First-principles data

According to r²SCAN with half a core hole, an O atom (neighbours In at 2.06 Å (which has 4 O), In at 2.06 Å (5 O), In at 2.12 Å (6 O)) in amorphous indium gallium oxide with an atomic In:Ga ratio of 2:1 (quenched sample no. 7, free of defects, convolved with a 1 eV broadening function, energies calibrated on the observed peak of ZnO) (remark: not checked against measurements; a learned potential made the glass) has an O K-edge absorption intensity at the top of peak 1 of 4 (as a cross section) of 0.98 Mb, a σ_abs at O K-edge peak 2 of 4 of 0.73 Mb, an absolute height of the 3rd of 4 oxygen K-edge absorption peaks of 1.04 Mb and a maximum cross-section of the 4th of 4 peaks in the O K-edge absorption spectrum of 0.50 Mb.
According to r²SCAN with a full core hole, an O atom (of a hydroxyl; neighbours In at 2.25 Å (which has 5 O), In at 2.29 Å (6 O), In at 2.32 Å (6 O); H at 0.971 Å; 0.97 Å from the defect) at interstitial H (charge +1; as a hydroxyl; nearest metals Zn at 2.4 Å, In at 2.6 Å, Zn at 2.8 Å, In at 2.9 Å and In at 2.9 Å) in amorphous In-Zn oxide (In:Zn = 2:1) (1 eV broadening, energy scale calibrated to ZnO's measured peak) (remark: not checked against measurements; a learned potential made the glass) has an O K-edge absorption intensity at the top of peak 1 of 3 (as a cross section) of 1.21 Mb, a σ_abs at O K-edge peak 2 of 3 of 1.04 Mb and an absolute height of the 3rd of 3 oxygen K-edge absorption peaks of 0.52 Mb.
At the r²SCAN with a full core hole level, an O atom (neighbours Ga at 2.11 Å (which has 5 O), In at 2.16 Å (5 O), In at 2.18 Å (5 O), In at 2.20 Å (6 O); 3.09 Å from the defect) at an O vacancy (charge +2; the missing O was bonded to 1 Ga and 2 Zn; nearest metals Zn at 2.1 Å, Ga at 2.1 Å, Zn at 2.9 Å, In at 2.9 Å and Ga at 3.1 Å) in a-InGaZnO4 (cooling rate 3 K/ps) (spectrum broadened by 1 eV, photon energies calibrated using the experimental ZnO peak) (remark: not checked against measurements; a learned potential made the glass; includes a lasting rearrangement of the glass) shows an O K-edge absorption intensity at the top of peak 1 of 3 (as a cross section) of 1.03 Mb, a σ_abs at O K-edge peak 2 of 3 of 0.94 Mb and an absolute height of the 3rd of 3 oxygen K-edge absorption peaks of 0.36 Mb.
According to r²SCAN with a full core hole, an O atom (neighbours Ga at 1.82 Å (which has 4 O), Ga at 1.83 Å (4 O), In at 2.32 Å (6 O)) in In-Ga-Zn oxide (amorphous, 2:3:1 metal atomic ratio) (quenched sample no. 5, free of defects, convolved with a 1 eV broadening function, energies calibrated on the observed peak of ZnO) (remark: not checked against measurements; a learned potential made the glass) has an O K-edge absorption intensity at the top of peak 1 of 3 (as a cross section) of 1.12 Mb, a σ_abs at O K-edge peak 2 of 3 of 1.00 Mb and an absolute height of the 3rd of 3 oxygen K-edge absorption peaks of 0.92 Mb.
At the LAK with a full core hole on r²SCAN geometries level, an O atom (neighbours Ga at 1.94 Å (which has 4 O), In at 2.10 Å (5 O), In at 2.16 Å (6 O); 1.68 Å from the defect) at an O vacancy (charge +2; the missing O was bonded to 4 In; nearest metals In at 2.3 Å, In at 2.4 Å, In at 2.4 Å, Zn at 2.8 Å and In at 3.3 Å) in amorphous In-Ga-Zn oxide (In:Ga:Zn = 1:1:2) (1 eV broadening, energy scale calibrated to ZnO's measured peak) (remark: not checked against measurements; a learned potential made the glass; includes a lasting rearrangement of the glass) shows an O K-edge absorption intensity at the top of peak 1 of 4 (as a cross section) of 0.89 Mb, a σ_abs at O K-edge peak 2 of 4 of 0.77 Mb, an absolute height of the 3rd of 4 oxygen K-edge absorption peaks of 0.50 Mb and a maximum cross-section of the 4th of 4 peaks in the O K-edge absorption spectrum of 0.42 Mb.
At the r²SCAN with half a core hole level, an O atom (neighbours In at 2.09 Å (which has 5 O), In at 2.17 Å (6 O), In at 2.28 Å (6 O), In at 2.42 Å (6 O)) in amorphous In-Ga-Zn oxide (In:Ga:Zn = 3:2:1) (defect-free, quenched sample 1, 1 eV broadening, energy scale calibrated to ZnO's measured peak) (remark: not checked against measurements; a learned potential made the glass) shows an O K-edge absorption intensity at the top of peak 1 of 3 (as a cross section) of 1.25 Mb, a σ_abs at O K-edge peak 2 of 3 of 1.12 Mb and an absolute height of the 3rd of 3 oxygen K-edge absorption peaks of 0.40 Mb.
According to r²SCAN with half a core hole, an O atom (neighbours Zn at 1.89 Å (which has 4 O), Zn at 2.02 Å (4 O), Zn at 2.07 Å (4 O), Zn at 2.16 Å (4 O)) in amorphous gallium zinc oxide with an atomic Ga:Zn ratio of 1:2 (defect-free, quenched sample 7, rearranged to a lower-energy structure, broadened by 1 eV, energy axis aligned to the experimental ZnO peak) (remark: not checked against measurements; a learned potential made the glass) has an O K-edge absorption intensity at the top of peak 1 of 4 (as a cross section) of 1.01 Mb, a σ_abs at O K-edge peak 2 of 4 of 1.10 Mb, an absolute height of the 3rd of 4 oxygen K-edge absorption peaks of 0.61 Mb and a maximum cross-section of the 4th of 4 peaks in the O K-edge absorption spectrum of 0.53 Mb.
According to r²SCAN with a full core hole, an O atom (neighbours In at 2.07 Å (which has 5 O), In at 2.12 Å (5 O), In at 2.18 Å (6 O), In at 2.22 Å (6 O)) in In-Ga-Zn oxide (amorphous, 10:1:1 metal atomic ratio) (quenched sample no. 6, free of defects, convolved with a 1 eV broadening function, energies calibrated on the observed peak of ZnO) (remark: not checked against measurements; a learned potential made the glass) has an O K-edge absorption intensity at the top of peak 1 of 3 (as a cross section) of 1.17 Mb, a σ_abs at O K-edge peak 2 of 3 of 0.80 Mb and an absolute height of the 3rd of 3 oxygen K-edge absorption peaks of 0.72 Mb.
According to LAK with a full core hole on r²SCAN geometries, an O atom (neighbours Zn at 1.93 Å (which has 4 O), Zn at 1.93 Å (4 O), In at 2.02 Å (4 O)) in amorphous indium zinc oxide with an atomic In:Zn ratio of 1:3 (quenched sample no. 6, free of defects, convolved with a 1 eV broadening function, energies calibrated on the observed peak of ZnO) (remark: not checked against measurements; a learned potential made the glass) has a maximum cross section σ_max of the sole O K-edge absorption peak of 1.01 Mb.
At the r²SCAN with a full core hole level, an O atom (neighbours Zn at 1.86 Å (which has 4 O), Zn at 2.01 Å (5 O), In at 2.12 Å (5 O), In at 2.27 Å (5 O); 2.72 Å from the defect) at an O vacancy (charge 0; the missing O was bonded to 2 In and 2 Zn; nearest metals In at 1.6 Å, Zn at 1.9 Å, In at 2.2 Å, Zn at 2.7 Å and In at 3.8 Å) in amorphous indium zinc oxide with an atomic In:Zn ratio of 5:1 (spectrum broadened by 1 eV, photon energies calibrated using the experimental ZnO peak) (remark: not checked against measurements; a learned potential made the glass; it may ionize in a larger cell) shows an O K-edge absorption intensity at the top of peak 1 of 2 (as a cross section) of 1.05 Mb and a σ_abs at O K-edge peak 2 of 2 of 0.65 Mb.
According to LAK with a full core hole on r²SCAN geometries, an O atom (neighbours Ga at 1.82 Å (which has 4 O), Ga at 1.91 Å (5 O), Ga at 2.01 Å (6 O)) in amorphous Ga-Zn oxide (Ga:Zn = 5:1) (defect-free, quenched sample 7, 1 eV broadening, energy scale calibrated to ZnO's measured peak) (remark: not checked against measurements; a learned potential made the glass) has an O K-edge absorption intensity at the top of peak 1 of 2 (as a cross section) of 1.05 Mb and a σ_abs at O K-edge peak 2 of 2 of 0.93 Mb.
According to LAK with a full core hole on r²SCAN geometries, an O atom (neighbours Ga at 1.92 Å (which has 4 O), Ga at 1.99 Å (4 O), Ga at 2.07 Å (5 O), Zn at 2.16 Å (4 O)) in In-Ga-Zn oxide (amorphous, 1:3:2 metal atomic ratio) (quenched sample no. 5, free of defects, convolved with a 1 eV broadening function, energies calibrated on the observed peak of ZnO) (remark: not checked against measurements; a learned potential made the glass) has an O K-edge absorption intensity at the top of peak 1 of 2 (as a cross section) of 1.35 Mb and a σ_abs at O K-edge peak 2 of 2 of 1.04 Mb.